r2SCAN ΔSCF on r2SCAN+rVV10 geometries gives a Cl atom (in ClH3NSi; bonded to Si) of the adsorbed product of the step O-SiHCl2* + NH3 → O-SiHCl(NH2)* + HCl (earlier: SiHCl3 binds at O-H and loses Cl as HCl) on hydroxylated α-cristobalite SiO2(101) (single silanols, 4.9 OH/nm²) (at a coverage of 0.61/nm²) (remark: not checked against measurements; the product may have lower forms) a core-level Cl 2p3/2 binding-energy shift (relative to Cl bonded to Si in gaseous SiHCl3) of -0.60 eV, an initial-state part of the Cl 2p3/2 shift (relative to Cl bonded to Si in gaseous SiHCl3) of -0.01 eV and a final-state (screening) part of the Cl 2p3/2 shift (relative to Cl bonded to Si in gaseous SiHCl3) of -0.59 eV. r2SCAN ΔSCF on r2SCAN+rVV10 geometries predicts that a Cl atom (bonded to Si; accepting an H bond from O; one of 2 alike) of intact adsorbed Si2Cl6 on a-HfO2 (6.7 OH/nm²) (at a coverage of 0.84/nm²) (remark: not checked against measurements; one small patch, and a learned potential made the glass; at best metastable, as a reacted form is lower) has a core-level Cl 2p3/2 binding-energy shift (relative to Cl bonded to Si in gaseous Si2Cl6) of -3.79 eV, an initial-state part of the Cl 2p3/2 shift (relative to Cl bonded to Si in gaseous Si2Cl6) of -2.47 eV and a final-state (screening) part of the Cl 2p3/2 shift (relative to Cl bonded to Si in gaseous Si2Cl6) of -1.32 eV. r2SCAN ΔSCF on r2SCAN+rVV10 geometries gives a Cl atom (bonded to Mo, and to 3 Co of the surface) of intact adsorbed MoOCl4 on bare Co(0001) slab (at a coverage of 1.19/nm²) (remark: not checked against measurements; at best metastable, as a reacted form is lower) a core-level Cl 2p3/2 binding-energy shift (relative to Cl bonded to Mo in gaseous MoOCl4, after adding the adsorbate-free surface's work function) of -1.95 eV, an initial-state part of the Cl 2p3/2 shift (relative to Cl bonded to Mo in gaseous MoOCl4, after adding the adsorbate-free surface's work function) of 0.54 eV and a final-state (screening) part of the Cl 2p3/2 shift (relative to Cl bonded to Mo in gaseous MoOCl4, after adding the adsorbate-free surface's work function) of -2.49 eV. HSE06 ΔSCF on r2SCAN+rVV10 geometries gives a Cl atom (bonded to Ta; Cl-Ta 2.26 Å; one of 2 alike) of intact adsorbed TaCl5 on amorphous Al2O3 with 7.2 F per nm² (coverage 0.90 per nm²) (remark: not checked against measurements; one small patch, and a learned potential made the glass; the surface is metastable, as it has a lower form; a bond of the surface opens) a core-level Cl 2p3/2 binding-energy shift (relative to Cl bonded to Ta in gaseous TaCl5, a mean over 5 such atoms) of -0.34 eV. PBEsol ΔSCF on r2SCAN+rVV10 geometries gives a Cl atom (bonded to Ta, and to 2 Ru of the surface; one of 2 alike) of intact adsorbed TaCl5 on bare Ru(0001) slab (at a coverage of 0.99/nm²) (remark: not checked against measurements) a core-level Cl 2p3/2 binding-energy shift (relative to Cl bonded to Ta in gaseous TaCl5, a mean over 5 such atoms, after adding the adsorbate-free surface's work function) of -1.75 eV. PBEsol ΔSCF on r2SCAN+rVV10 geometries gives a Cl atom (in Cl2Si; bonded to Si, and to Rh of the surface) of reacted SiHCl3 (split into Cl2Si (on Rh), H (on Rh) and Cl (on Rh)) on bare Rh(111) slab (at a coverage of 1.01/nm²) (remark: not checked against measurements; other products may be lower) a core-level Cl 2p3/2 binding-energy shift (relative to Cl bonded to Si in gaseous SiHCl3, after adding the adsorbate-free surface's work function) of -2.50 eV. r2SCAN ΔSCF on r2SCAN+rVV10 geometries gives a Cl atom (in Cl3Zr; bonded to Zr, and to Zn of the surface) of reacted ZrCl4 (split into Cl3F2Zr (with F2 from the slab, on O and Zn) and Cl (on Zn)) on fluorinated wurtzite ZnO(10-10), with 11.9 F per nm² (coverage 0.75 per nm²) (remark: not checked against measurements; the surface is metastable, as it has a lower form; other products may be lower) a core-level Cl 2p3/2 binding-energy shift (relative to Cl bonded to Zr in gaseous ZrCl4) of -0.02 eV, an initial-state part of the Cl 2p3/2 shift (relative to Cl bonded to Zr in gaseous ZrCl4) of 1.18 eV and a final-state (screening) part of the Cl 2p3/2 shift (relative to Cl bonded to Zr in gaseous ZrCl4) of -1.20 eV. PBEsol ΔSCF on r2SCAN+rVV10 geometries gives a Cl atom (in AlCl; bonded to Al) of the adsorbed product of the step O-H* + O-AlMeCl* → (O)2AlCl* + CH4 (earlier: AlMe2Cl monomer binds at O-H and loses Me as CH4) on amorphous Ta2O5 with 4.7 OH per nm² (coverage 0.79 per nm²) (remark: not checked against measurements; one small patch, and a learned potential made the glass; the surface is metastable, as it has a lower form; the product may have lower forms) a core-level Cl 2p3/2 binding-energy shift (relative to Cl bonded to Al in gaseous AlMe2Cl) of -1.18 eV. r2SCAN ΔSCF on r2SCAN+rVV10 geometries gives a Cl atom (in ClF, which has no bond to the surface; bonded to F) of reacted ClF3 (split into ClF (with no bond to the surface) and 2 × F (on Ge)) on Ge(100)-(2×1), with one OH and one H on each dimer, and every OH on the same side of the row (coverage 0.78 per nm²) (remark: not checked against measurements; other products may be lower; less sure, as electrons probably drifted into a level that the hole pulls down; a charge-transfer final state, so the main line may lie higher) a core-level Cl 2p3/2 binding-energy shift (relative to Cl bonded to 3 F in gaseous ClF3) of -8.57 eV and a final-state (screening) part of the Cl 2p3/2 shift (relative to Cl bonded to 3 F in gaseous ClF3) of -4.05 eV. PBEsol ΔSCF on r2SCAN+rVV10 geometries gives a Cl atom (in Cl3Si; bonded to Si; one of 2 alike) of the adsorbed product of the step Si2Cl6 → SiCl3* + SiCl3* (SiCl3 = trichlorosilyl) on bare TiN(100) (coverage 0.86 per nm²) (remark: not checked against measurements; the product may have lower forms; a charge-transfer final state, so the main line may lie higher) a core-level Cl 2p3/2 binding-energy shift (relative to Cl bonded to Si in gaseous Si2Cl6, after adding the adsorbate-free surface's work function) of -3.75 eV.